Simulation summary

Compound  System  Theory  Remark  Si 2p core-level shift (CLS) referenced to the same atom in the defect-free cell [eV]
Si(110) with an overlayer of SiO$_{2}$  Si atom (bonded to 2 O at 1.61 to 1.62 Å, 1 S at 2.11 Å and 1 Si at 2.33 Å; bonded to the added S; 1.3 Å into the amorphous SiO2 from the interface) at a Si dangling bond (backed by two O and one Si) with added SH (charge 0; 2.1 Å into the amorphous SiO2 from the interface) in a stack  HSE06 ΔSCF  atoms' shifts narrowly missed their lab check; one small model of the interface; the frozen core made Si's shifts 12% too large in test molecules  0.34